Computed values

## NbAl3 (I4/mmm), In diffusion by exchange with a vacancy, on the Al sublattice, in a pair with one Al vacancy
DFT-r2SCAN results
Bader charge of In in the lowest-energy configuration: -0.83 e
In magnetic moment in the lowest-energy configuration: 0 μ_B
defect-induced volume change upon relaxation, lowest-energy state: 3.9 Å³
shortest In–Al interatomic distance in the most stable configuration: 2.72 Å
shortest In–Nb interatomic distance in the most stable configuration: 2.89 Å

## zinc-blende ZnS(110) at 1 ML H2S (one per top Zn), a third of it split into SH and H, In atom (in C2H6In; bonded to 2 C, and to 2 S of the surface) of the adsorbed product of the step S-H* + InMe3 → S-InMe2* + CH4, θ = 0.82 nm⁻²
r2SCAN on r2SCAN+rVV10 geometries results
remark: the surface is metastable, as it has a lower form; the product may have lower forms
Bader effective charge of indium in the ground state: 1.23 e
Bader charge on core-ionised In, counting the hole's positive charge: 1.55 e
increase in the adsorbate's Bader electron population with the core hole (an overestimate of the charge transfer): 0.35

## zinc-blende InP (F-43m), O on P's site next to O on P's site, charge 0, atom: In with 2 O at 2.69 to 2.70 Å and 2 P at 2.74 Å, 2.7 Å from the defect
DFT-r2SCAN results
ground-state partial charge on indium from Bader analysis: 0.59 e
Δq_Bader(In) relative to the pristine bulk: -0.23 e

## Pd2Si (P-62m), In substituting for Pd, energetically preferred site among the inequivalent ones
DFT-r2SCAN results
QTAIM atomic charge q(In): 0.79 e
μ(In): 0 μ_B
trace of the relaxation volume tensor: 7.2 Å³
shortest indium-palladium distance: 2.73 Å
shortest indium-silicon distance: 2.80 Å

## Mo3Al (Pm-3n), In diffusion by exchange with a vacancy, on the Mo sublattice, in a pair with one Mo vacancy
DFT-r2SCAN results
Bader charge of In in the lowest-energy configuration: -0.21 e
In magnetic moment in the lowest-energy configuration: 0 μ_B
defect-induced volume change upon relaxation, lowest-energy state: 0.8 Å³
shortest In–Al interatomic distance in the most stable configuration: 2.70 Å
shortest In–Mo interatomic distance in the most stable configuration: 2.88 Å

## CoSi2 (Fm-3m), cleavage through a sheet of In on Si sites in the (111) plane, fluorite-type, 2.05 In/nm² (1 per 4 in-plane primitive cells), charge-neutral cell, cleaved between planes 1.53 Å apart, Si-terminated on both sides, In in the bulk before cleavage
DFT-r2SCAN results
QTAIM atomic charge q(In): 0.58 e
shortest indium-cobalt distance: 2.446 Å
dilation normal to the plane of the sheet: 0.13 Å

## bare bixbyite In2O3(111), surface In atom (bonded to 5 O, and to Cl of the adsorbate; 1.1 Å below the adsorbate-free surface's top heavy atom; one of 3 alike) beside reacted HfCl4 (split into Cl3Hf (on In and O) and Cl (on In)), coverage 0.56 per nm²
r2SCAN on r2SCAN+rVV10 geometries results
remark: other products may be lower
Bader effective charge of indium in the ground state: 1.88 e
Bader charge on core-ionised In, counting the hole's positive charge: 2.31 e
max–min spread in initial-state In 3d5/2 chemical shifts among like atoms: 0.20 eV

## one In adatom on free-standing monolayer 1H-MoS2 with two S vacancies, one per face at the closest possible separation, under 4% biaxial tensile strain, as adsorbed
r2SCAN+rVV10 results
Bader effective charge of In, positive for electron loss: 0.52 e
Hirshfeld magnetic moment of In: 0.01 μ_B
total spin moment M_tot: 1 μ_B
distance of closest approach between In and S atoms: 3.39 Å
distance of closest approach between In and Mo atoms: 3.39 Å